Formula; Space group; System; Theory; Remark; Result
uncovered (111) face of iridium; -; Si atom (bonded to 2 C and 2 Cl) of intact adsorbed SiMe2Cl2, coverage 0.98 per nm²; r2SCAN on r2SCAN+rVV10 geometries; at best metastable, as a reacted form is lower; "Bader atomic charge q(Si) in the electronic ground state 2.80 e; atoms-in-molecules (AIM) charge on Si with the core vacancy present and its charge counted 1.89 e; adsorbate's uptake of Bader electrons in response to core ionisation (overstates the charge transfer) 0.45"
cubic RuAl; #221; brittle cleavage along a (110) sheet of Si solutes occupying Ru lattice sites, 1.99 Si per nm² or 1 per 4 primitive cells of the plane, neutral cell, cut between atomic planes 2.11 Å apart, with Ru and Al outermost on both sides, with Si in the crystal before cleaving; r²SCAN; r2SCAN probably overstates the clean faces' magnetism; "Si Bader charge -0.78 e; shortest Si-Al interatomic distance 2.725 angstrom; expansion perpendicular to the sheet 0.02 angstrom"
chlorine-passivated Si0.5Ge0.5(100)-2×1 surface (one Cl on each dimer atom); -; "surface Si atom (bonded to Cl and 2 Si, and to C of the adsorbate; 2.0 Å below the adsorbate-free surface's top heavy atom) beside reacted C2H4 (inserted into a surface Ge-Si bond), coverage 0.82 per nm²"; r2SCAN on r2SCAN+rVV10 geometries; "one random arrangement of the alloy; other products may be lower"; "Bader atomic charge q(Si) in the electronic ground state 1.47 e; atoms-in-molecules (AIM) charge on Si with the core vacancy present and its charge counted 0.16 e"
α-cristobalite SiO2(101) with 4.9 Si-CH3 per nm²; -; "surface Si atom (bonded to 3 O, and to O of the adsorbate; 2.3 Å below the adsorbate-free surface's top heavy atom) beside reacted RuO4 (turned into CH3O4Ru (with CH3 from the slab, on Si)), coverage 0.61 per nm²"; r2SCAN on r2SCAN+rVV10 geometries; other products may be lower; "Bader atomic charge q(Si) in the electronic ground state 3.22 e; atoms-in-molecules (AIM) charge on Si with the core vacancy present and its charge counted 3.48 e"